DFT results

| Crystal | Symmetry | Case | Method | Remark | Isotropic hyperfine interaction with the ²⁹Si nucleus [MHz] | A_dip(²⁹Si) (A∥ = A_iso + 2A_dip) [MHz] |
|---|---|---|---|---|---|---|
| Si | - | (v_Si–Al_Si) defect complex, charge 0, spin 1/2, about C2h symmetry, nucleus: Si with 3 Si at 2.36 to 2.40 Å and 1 Al at 2.77 Å, with the most spin, mean of 2 alike | r²SCAN on HSE06 geometries | sensitive to the k-mesh; the isotropic part lacks core polarization | -166 | -19.0 |
| alpha-quartz SiO2 | P3221 | (O_i–Sn_Si) defect complex, charge +1, spin 1/2, about C1 symmetry, nucleus: Si with 4 O at 1.61 to 1.62 Å, 3.67 Å from the atom with the most spin | DD-PBE0 on HSE06 geometries | the isotropic part lacks core polarization | 0.21 | -0.27 |